- NaLiZnSeS (Cm): DFT (r2SCAN) harmonic mean of the directional hole effective masses 0.709 m_e, G_VRH 24.39 GPa, E_Hill 60.88 GPa, maximum zone-centre vibrational frequency of the computational cell 444.9 1/cm, enthalpy of mixing ΔH_mix from the P3m1 end members NaLiZnSe2 and NaLiZnS2 5.912 meV per atom, Voigt-Reuss-Hill Poisson ratio ν_VRH 0.248
- LiInO2 (I-42d): SCAN+rVV10 harmonic mean of the directional hole effective masses 0.895 m_e